Calculated properties

Compound & System & Method & Remark & C_Q (e²qQ/h) of ⁷¹Ga [MHz] \\
\hline
amorphous oxide of In and Ga in the atomic ratio 1:5 & Ga atom (bonded to 5 O; 3.75 Å from the defect) at an O vacancy (charge +2; the missing O was bonded to 1 In and 3 Ga; nearest metals In at 2.0 Å, Ga at 2.2 Å, Ga at 2.4 Å, Ga at 2.8 Å and Ga at 3.3 Å) & LAK on r²SCAN geometries & such values missed their lab check; a learned potential made the glass; includes a lasting rearrangement of the glass & -21.9 \\
low-density non-crystalline InGaZnO$_{4}$ (mass density 4.75 g/cm³) & Ga atom (bonded to 4 O at 1.81 to 1.92 Å), quenched sample no. 1, free of defects & HSE06 on r²SCAN geometries & such values missed their lab check; a learned potential made the glass; the sign means little, as η is near 1 & 18.1 \\
In-Ga-Zn oxide (amorphous, 1:3:2 metal atomic ratio) & Ga atom (bonded to 4 O; 3.27 Å from the defect) at interstitial H (charge +1; as a hydroxyl; nearest metals Ga at 2.5 Å, In at 2.6 Å, Zn at 2.7 Å, Ga at 2.9 Å and Ga at 3.3 Å) & HSE06 on r²SCAN geometries & such values missed their lab check; a learned potential made the glass & 17.9 \\
amorphous Ga$_{2}$O$_{3}$ & Ga atom (bonded to 4 O; 2.54 Å from the defect) at an O vacancy holding two H (charge +2; as one H on metal and a hydroxyl; the missing O was bonded to 3 Ga; nearest metals Ga at 1.8 Å, Ga at 1.9 Å, Ga at 2.4 Å, Ga at 3.1 Å and Ga at 3.5 Å) & LAK on r²SCAN geometries & such values missed their lab check; a learned potential made the glass & 8.0 \\